First-principles data

We ran r2SCAN meta-GGA on GeSi₅TaTi₂ (C2) and found that its density is 6.272 g/cc, its ⟨d_NN⟩ is 2.556 Å, its a-axis lattice constant is 4.771 Å, its b is 8.244 Å, its lattice constant c is 6.592 Å and its β (conventional cell) is 90.01 degrees.
We ran r2SCAN meta-GGA on SiC (Imm2) and found that its density is 3.056 g/cc, its ⟨d_NN⟩ is 1.767 Å, its a-axis lattice constant is 3.093 Å, its b is 9.388 Å, its lattice constant c is 4.502 Å and its mean distance between the Si site and its first-shell neighbors is 1.917 Å. In experiments on SiC (moissanite, P63mc), the density is 3.22 g/cm³ (single crystal).
When O₃SrTi (R-3) is calculated with r2SCAN meta-GGA, the density is 4.608 g/cc, the ⟨d_NN⟩ is 1.999 Å, the a-axis lattice constant is 5.378 Å, the lattice constant c is 15.84 Å and the mean bond length at the Sr site for 6-fold coordination is 2.511 Å. Measurements on O3SrTi (phase not stated) find a density of 5110 kg/m³ (single crystal, cubic m3m).
We ran DFT (PBEsol) on InS₃Sb (P2₁/m) and found that its density is 4.576 g/cc, its ⟨d_NN⟩ is 2.609 Å, its a-axis lattice constant is 6.596 Å, its b is 3.824 Å, its lattice constant c is 9.576 Å and its β (conventional cell) is 90.91 degrees.